Simulation summary

We ran r2SCAN+rVV10 on the reaction Hf(TMEDA)* + 4 F* → Hf vacancy + HfF4(TMEDA)(g) (TMEDA = tetramethylethylenediamine) at a top Hf atom (originally bonded to 6 F; already out on the surface, 6.3 Å from its lattice site) on fluorine-terminated m-HfO2(-111) with a F surface density of 18.3 nm⁻² (reconstructed surface, 1.31 nm² cell) (remark: not checked against measurements; the surface has many rebuilt forms, and lower ones may exist; the surface is metastable, as it has a lower form) and found that its desorption energy of the etching product is 3.36 eV.

When Rh(EtCp)(cod) adsorbed on Rh(111) precovered with 5.7 NH per nm² (1.57 nm² cell, cod: 1,5-cyclooctadiene) is calculated with rev-vdW-DF2, the longest carbon-carbon bond length in the adsorbate is 1.54 Å and the longest rhodium-carbon bond length in the adsorbate is 2.29 Å.

We ran r2SCAN on r2SCAN+rVV10 geometries on the reaction Mg-O + H2 → Mg-H + H-O of one molecule with one Mg-O bond in glassy MgSiO3 (one Mg–O bond (2.01 Å, chosen for a low saddle-point energy), Mg under attack 4-fold coordinated by O, leaving O shared by 1 Si and 3 Mg at 88°, 91° and 122° to the bond) (remark: barely checked against measurements; a learned potential made the glass; other bonds change too; probably about 0.2 eV too low, to judge by coupled cluster on molecules; the search is unsure in glasses with a metal; includes a lasting rearrangement of the glass; a higher saddle may lie on the way) and found that its E_TS (vs. free gas + empty glass) is 1.33 eV.

When the elementary step Si2Cl6* → 2 SiCl3* on a CoSi2(111) slab with Si termination and 3.6 CO/nm² precoverage (in-plane cell area 1.12 nm²) is calculated with harmonic transition-state theory on rev-vdW-DF2 (remark: this method missed its lab check on clean surfaces' barriers; only an estimate, as no saddle converged; may be too fast, as any rise to the separated fragments isn't counted), the log10(k_1/s⁻¹), forward step, T = 200 °C is 2.0, the log10(k_1/s⁻¹), forward step, T = 300 °C is 3.8, the log10(k_1/s⁻¹), forward step, T = 400 °C is 5.1 and the log10 of the unblocked reaction probability per gas-surface encounter at 300 °C (no blocking by the layer) is -8.1.

When an O atom (bonded to 1 In, 1 Ga and 1 Zn; 3.79 Å from the defect) at an O vacancy (charge +2; the missing O was bonded to 3 In and 1 Zn; nearest metals In at 2.2 Å, In at 2.4 Å, In at 2.4 Å, Zn at 2.9 Å and Ga at 3.5 Å) in In-Ga-Zn oxide (amorphous, 2:1:1 metal atomic ratio) is calculated with LAK on r2SCAN geometries (remark: such values missed their lab check; a learned potential made the glass; includes a lasting rearrangement of the glass), the ¹⁷O QCC (C_Q) is 4.01 MHz.

We ran LAK on r2SCAN geometries on a Ga atom (bonded to 5 O; to 4 O without the defect; 2.65 Å from the defect) at interstitial H (charge -1; as a hydroxyl; nearest metals Ga at 2.4 Å, Ga at 2.4 Å, Ga at 2.6 Å, Ga at 2.9 Å and Ga at 3.0 Å) in amorphous gallium zinc oxide with an atomic Ga:Zn ratio of 2:1 (remark: such values missed their lab check; a learned potential made the glass; metals trap two of the electrons; includes a lasting rearrangement of the glass; the sign means little, as η is near 1) and found that its ⁷¹Ga quadrupole coupling C_Q (eQV_zz/h) is -5.5 MHz.

When the aqueous cleavage of the Si-N bond of Si(OH)3-NHSi(OH)3 (a cluster model of silicon nitride) by H3PO4 (3 further explicit waters, etchant at 1 mol/L, associative path) is calculated with ωB97M-V/C-PCM//B3LYP-D4 (remark: this method missed its lab check; the change with temperature is unreliable; ωB97M-V's Si-N barriers are far below those from measured etch rates), the lg(k/s⁻¹) per bond from Eyring theory at 80 °C and c(etchant) = 1 mol/L is 6.0 and the lg(k/s⁻¹) per bond from Eyring theory at 160 °C and c(etchant) = 1 mol/L is 4.9.

When a nearest-neighbor Te_{Si}–Sn_{Si} pair in diamond cubic Si (space group Fd-3m, #227) (N↑ − N↓ equivalent to 0 μB at q = +2 and 1 μB at q = +1) is calculated with r²SCAN (remark: other motions may carry the capture; depends on the cell's size; such barriers missed their lab check, and real ones can be far lower), the Marcus activation energy for electron capture by the defect in charge state +2 is 0.89 eV.